Simulation summary

orthorhombic Sc₅Si₄ in Pnma by r²SCAN -> V/N 19.0 Å³ per atom
orthorhombic RuRhGaCsO₆ in C222₁ by r²SCAN+rVV10 -> V/N 16.2 Å³ per atom
Ba6V12O35(O2) in P1 by r²SCAN -> V/N 15.5 Å³ per atom
La2Hf2O5S2 in I4/mmm by r²SCAN -> V/N 17.8 Å³ per atom
Ca7Cu8NiO16 in Amm2 by r²SCAN+U -> V/N 11.6 Å³ per atom
Ta3MoNi2N in Fd-3m by r²SCAN -> V/N 13.3 Å³ per atom
rhombohedral Ta₄Ni₅Ba₁₀O₃₀ in R3̄m by r²SCAN+U -> V/N 14.1 Å³ per atom
cubic SnPd₆Y in Fm3̄m by r²SCAN -> V/N 16.6 Å³ per atom